Computed values

Q: What does LDA give for Co4IrTa [F-43m] (remark: doubtful)?
A: The volume is 11.5 Å³/atom.

Q: What does SevenNet-l3i5 (machine-learned potential) give for Na2LiF4 [Fd-3m]?
A: The volume is 13.5 Å³/atom.

Task: estimate the GGA-PBEsol result for CuZn7O8 [P4/mmm] (+1% biaxial strain in the (110) plane).
Answer: volume 9.7 Å³/atom

Q: What does r²SCAN give for GaPdMg [P2_1/c]?
A: The volume is 17.2 Å³/atom.

Task: estimate the GGA-PBEsol result for HfTiNb2Si4 [Pmmm].
Answer: volume 15.5 Å³/atom

Task: estimate the GGA-PBEsol result for V2TaZrO6 [R3].
Answer: volume 10.9 Å³/atom

Task: estimate the MACE-MPA-0 (machine-learned potential) result for Zn4Au5Hf [P4/mmm] (-2% biaxial strain in the (001) plane).
Answer: volume 16.7 Å³/atom

Q: What does GFN1-xTB (tight binding) give for ZrPt3TeSe7 [P3m1] (at 1 GPa) (remark: doubtful: it relaxed to a cell whose proportions differ from the given one's by over 8%)?
A: The volume is 19.9 Å³/atom.